Calculations on the second transition state in the aqueous cleavage of the B-O bond of B(OH)2-OSi(OH)3 (a cluster model of borosilicate glass) by H3PO4 (no further explicit waters, etchant at 1 mol/L, associative path; at this point: B-O breaks) with B3LYP-D4/C-PCM yield a B-O distance (bond to the leaving group) of 1.793 Å and a magnitude of the imaginary frequency of 90 cm-1.

Calculations on the second transition state in the aqueous cleavage of the B-O bond of B(OH)F-OSi(OH)3 (a cluster model of borosilicate glass) by water (helped by NH3) (3 further explicit waters, etchant at 1 mol/L, associative path; at this point: H transfer) with B3LYP-D4/C-PCM yield a B-O distance (bond to the leaving group) of 1.449 Å and a magnitude of the imaginary frequency of 574 cm-1.

With B3LYP-D4/C-PCM, we obtain for the second transition state in the aqueous cleavage of the B-O bond of B(OH)2-OSi(OH)3 (a cluster model of borosilicate glass) by HF2⁻ (2 further explicit waters, etchant at 1 mol/L, associative path; at this point: B-O breaks and H transfer) a B-O distance (bond to the leaving group) of 1.952 Å and a magnitude of the imaginary frequency of 230 cm-1.